DFT results

## PuHgPbBr6 (space group P312)
r2SCAN+rVV10 results
VB1–VB2 splitting in the spin channel of the VBM: 0.11 eV

## PaGdO4 (space group R-3m)
r²SCAN results
VB1–VB2 splitting in the spin channel of the VBM: 0.05 eV

## MnNa2Cl4 (space group Cmmm)
r2SCAN+U+rVV10 results
VB1–VB2 splitting in the spin channel of the VBM: 0.05 eV

## IrZnTeO6 (space group P-31c)
r²SCAN results
VB1–VB2 splitting in the spin channel of the VBM: 0.00 eV

## Li2Fe(CO3)(PO4) (space group P-1)
r2SCAN+U results
VB1–VB2 splitting in the spin channel of the VBM: 0.03 eV

## MoAl2Ba3O8 (space group P-3m1)
r2SCAN+U results
VB1–VB2 splitting in the spin channel of the VBM: 0.11 eV

## SnGa2NiO6 (space group R3)
r2SCAN+U results
VB1–VB2 splitting in the spin channel of the VBM: 0.00 eV

## W4ZrO12 (space group I4/mmm)
r2SCAN+U results
VB1–VB2 splitting in the spin channel of the VBM: 0.00 eV